Q: What does r²SCAN+rVV10 give for P in C2/m?
A: The net magnetic moment is 0.00 μB/atom.